Computed values

DFT-r2SCAN gives ordered TlAlPSb0.5As0.5 (space group Pm) (superlattice with a 2 + 2 repeat) a mean separation ⟨d⟩ between arsenic and its 4 closest neighbors of 2.543 Å and a mean separation ⟨d⟩ between antimony and its 4 closest neighbors of 2.688 Å.